Simulation summary

r2SCAN gives neutral Ta(Mo) in TaMoCN (P-3m1, no. 164) (periodic cell with 32 atoms) a density of states N(E) averaged over approximately E_F ± 0.4 eV of 0.287 states/eV per atom.